Computed values

Co4PtCu [P-6, #174]
functional: WC
calculated E_g: 0.0 eV

TlAsP2S6 [P21, #4], keeping the TlSbP2S6 lattice
functional: DFT-HSE06
calculated E_g: 3.0 eV

Mn2B2Ga [Cmmm]
functional: DFT-r2SCAN
calculated E_g: 0.0 eV

Zn2LaBiO6 [R-3, #148]
functional: evGW@r2SCAN
remark: doubtful: differences from other cells or methods may come from unequal k-meshes, smearings or other settings
calculated E_g: 4.5 eV

LaSH [P-6m2, #187], 3 GPa
functional: DD-r2SCANH
calculated E_g: 3.1 eV

Sr3Zn4Si2 [C2/m, #12], 3 GPa
functional: DFT-PBEsol
calculated E_g: 0.0 eV

KFeO3 [R-3, #148]
functional: DFT-HSE06
calculated E_g: 2.4 eV

MgIn2SiN4 [I-42m], +2.4% biaxial strain in the (001) plane
functional: DFT-HSE06
calculated E_g: 2.3 eV

cinnabar (mercury sulfide) [P3221, #154], [1-100], [11-20] shear strain component = +4.5%
functional: MS0
calculated E_g: 2.0 eV
experiment: unstrained HgS (P3121): band gap = 2.1 eV (red form)

Ge4Sn2S3Te3 [P3m1, #156]
functional: DFT-r2SCAN
remark: doubtful: the gap is so narrow that the bands may be crossed or inverted
calculated E_g: 0.1 eV

Nb6FeRh [Pm-3, #200]
functional: r2SCAN+rVV10
calculated E_g: 0.0 eV

Co2AgCuAl6 [P3m1, #156], 6 GPa
functional: DFT-HSE06
calculated E_g: 0.0 eV

HgBH5 [C2/c, #15]
functional: B3PW91
calculated E_g: 1.9 eV

BeCu2SnSe4 [Ama2, #40]
functional: DFT-HSE06
calculated E_g: 0.0 eV

Ba3BiAs4 [Immm, #71], under uniaxial strain of +2.25% in the [001] direction, other dimensions fixed
functional: r2SCAN+SOC
calculated E_g: 0.0 eV

LaYFe2CGe2 [Cm], +0.5% uniaxial strain along [100]
functional: DFT-r2SCAN
calculated E_g: 0.0 eV

Sb2SO5 [Cm, #8], 5 GPa
functional: DFT-r2SCAN
calculated E_g: 2.4 eV

Ni2Ag6In [Immm]
functional: DFT-HSE06
calculated E_g: 0.0 eV

Co4Pd5PtNi2 [P1, #1], P1 chemical order, 40% hetero-pairs
functional: DFT-PBEsol
calculated E_g: 0.0 eV

Y4SeO2 [R-3m, #166], ε_biax = +0.5% in the (11-20) plane
functional: DFT-PBEsol
calculated E_g: 0.0 eV

SrMnSeO6 [P312, #149], keeping the SrMnSO6 lattice
functional: GW (G₀W₀@HSE06)
calculated E_g: 4.1 eV

Ba2PbS3 [P-3m1, #164], P3m1 chemical order, 17% hetero-pairs
functional: CAM-B3LYP
calculated E_g: 4.5 eV

TiSi2O6 [C222]
functional: DFT-r2SCAN
calculated E_g: 4.7 eV

SnGe3Se3Te [Pm, #6], ε_biax = +2.4% in the (001) plane
functional: PBE0@PBE
calculated E_g: 1.8 eV